Computed values

SnO2 in No. 82 by r²SCAN (remark: without LO-TO splitting) -> maximum zone-center phonon frequency (no LO-TO splitting) 855 cm-1 [measured: SnO2 (rutile, P42/mnm): highest zone-centre phonon = 782 cm⁻¹ (single crystal, B2g)]
GeSi2 in No. 156 by GFN1-xTB (tight binding) (remark: without LO-TO splitting) -> maximum zone-center phonon frequency (no LO-TO splitting) 441 cm-1
FrCs3I4 in No. 65 by r²SCAN (remark: without LO-TO splitting) -> maximum zone-center phonon frequency (no LO-TO splitting) 64 cm-1
SrCu2SiS4 in No. 121, biaxially strained by +3.6% in the (001) plane by HSE (remark: without LO-TO splitting) -> maximum zone-center phonon frequency (no LO-TO splitting) 517 cm-1